Computed values

Task: estimate the DFT (PBEsol) result for cubic Ta₃WC₄ (Pm-3m) (remark: doubtful).
Answer: mean density of states in a window of roughly ±0.4 eV centred on EF 0.355 states/eV per atom

Q: What does WC give for trigonal Zr₂TiN₃ (P-3m1)?
A: The mean density of states in a window of roughly ±0.4 eV centred on EF is 0.340 states/eV per atom.

Task: estimate the DFT (PBEsol) result for a neutral Pd-on-Si antisite (next to 4 Pd and 5 Pt) in PtPdSi (Amm2) (36-atom cell).
Answer: mean density of states in a window of roughly ±0.4 eV centred on EF 0.338 states/eV per atom

Q: What does DFT (PBE) give for the neutral C self-interstitial (Cᵢ) in tetragonal Ti₂HgC₂ (P4mm) (supercell size: 40 atoms)?
A: The mean density of states in a window of roughly ±0.4 eV centred on EF is 0.337 states/eV per atom.

Q: What does DFT (PBE) give for O substituting for N in TaMoN (P4/nmm) (1 in 8)?
A: The mean density of states in a window of roughly ±0.4 eV centred on EF is 0.289 states/eV per atom.

Q: What does DFT (PBE) give for HfZrN2 (P-3m1)?
A: The mean density of states in a window of roughly ±0.4 eV centred on EF is 0.252 states/eV per atom.

Task: estimate the r2SCAN meta-GGA result for cubic Na₂HgSn (F-43m).
Answer: mean density of states in a window of roughly ±0.4 eV centred on EF 0.136 states/eV per atom

Task: estimate the DFT (PBEsol) result for Sc substituting for Ti (Sc_Ti) (site 2 of 2) in trigonal TaTi₂Si₃C₆ (P3m1) (1 in every 6 substituted) (remark: doubtful: the average over energy may be far from the value at the Fermi level itself, and can even change the other way).
Answer: mean density of states in a window of roughly ±0.4 eV centred on EF 0.176 states/eV per atom

Q: What does DFT (PBE) give for Pt at a substitutional site (Pt_Cu) in Cu (1 in every 27 substituted)?
A: The mean density of states in a window of roughly ±0.4 eV centred on EF is 0.280 states/eV per atom.

Q: What does rev-vdW-DF2 give for triclinic Si₂CGe (P1)?
A: The mean density of states in a window of roughly ±0.4 eV centred on EF is 0.172 states/eV per atom.

Q: What does DFT-LDA give for shandite-type Ni3Pb2Se2 (R-3m) (remark: doubtful)?
A: The mean density of states in a window of roughly ±0.4 eV centred on EF is 0.512 states/eV per atom.

Task: estimate the rSCAN result for monoclinic Li₃Cd₃Ag₆Sn₄ (Cm).
Answer: mean density of states in a window of roughly ±0.4 eV centred on EF 0.230 states/eV per atom

Task: estimate the DFT (PBEsol) result for a neutral vacancy on the Al sublattice (V_Al) (site 1 of 4) in monoclinic WPt₆Al₆ (Cm) (supercell size: 26 atoms).
Answer: mean density of states in a window of roughly ±0.4 eV centred on EF 0.416 states/eV per atom

Task: estimate the DFT-LDA result for a neutral Fe-on-Co antisite in Fe7Co (Im-3m) (32-atom cell).
Answer: mean density of states in a window of roughly ±0.4 eV centred on EF 0.979 states/eV per atom, spin polarisation of the electronic states near the Fermi level 19.12 %, net spin magnetic moment per cell 70.18 μB and maximum atom-resolved spin moment 2.349 μB

Q: What does DFT (PBE) give for Ru substituting for Pd (Ru_Pd) (next to 12 Pd) in trigonal PtPd₂ (P-3m1) (1 in every 16 substituted) (remark: doubtful)?
A: The mean density of states in a window of roughly ±0.4 eV centred on EF is 1.565 states/eV per atom.

Task: estimate the DFT (PBEsol) result for Cd substituting for Ir in A15 Ti3Ir (Pm-3n) (25% Cd).
Answer: mean density of states in a window of roughly ±0.4 eV centred on EF 1.276 states/eV per atom

Q: What does DFT (PBE) give for Al substituting for Si (Al_Si) (site 2 of 7) in monoclinic ordered Si₃.₅Ge₀.₅C₃ (Cm) (7.14% Al substitution)?
A: The mean density of states in a window of roughly ±0.4 eV centred on EF is 0.025 states/eV per atom.

Q: What does DFT (PBEsol) give for a neutral vacancy on the C sublattice (V_C) in monoclinic Ge₇C (C2/m) (supercell size: 32 atoms)?
A: The mean density of states in a window of roughly ±0.4 eV centred on EF is 0.173 states/eV per atom.

Q: What does DFT (PBE) give for tetragonal Ta₂Ti₂PN₃ (I4/mmm)?
A: The mean density of states in a window of roughly ±0.4 eV centred on EF is 0.510 states/eV per atom.

Q: What does SCAN give for Sn substituting for Al (Sn_Al) in fluorite-type Al₂Cu (1 in every 16 substituted)?
A: The mean density of states in a window of roughly ±0.4 eV centred on EF is 0.263 states/eV per atom.

Task: estimate the PBE+D3(BJ) result for Sb substituting for Te (Sb_Te) (site 1 of 8) in monoclinic ordered W₀.₂₅Mo₀.₇₅Te₂ (Pm) (6.25% Sb substitution).
Answer: mean density of states in a window of roughly ±0.4 eV centred on EF 0.339 states/eV per atom

Task: estimate the DFT (PBEsol) result for cubic V₃Cr (Fm-3m).
Answer: mean density of states in a window of roughly ±0.4 eV centred on EF 1.268 states/eV per atom, directionally averaged bare plasma frequency 7.838 eV and ρ × λ (directional average) 3.988 10⁻¹⁶ Ω m²

Q: What does revPBE give for orthorhombic TaB₂ (Cmmm)?
A: The mean density of states in a window of roughly ±0.4 eV centred on EF is 0.332 states/eV per atom.

Q: What does r2SCAN meta-GGA give for hexagonal PtAu (P-6m2)?
A: The mean density of states in a window of roughly ±0.4 eV centred on EF is 0.516 states/eV per atom.